RuNiGaMg (Pmmm) by HSE06 → volume 13.3 Å³/atom
CaSnSe2 (R-3m) by PBEsol (remark: doubtful) → mean electronic relative permittivity 10.03, long-wavelength refractive index (mean over directions) 3.166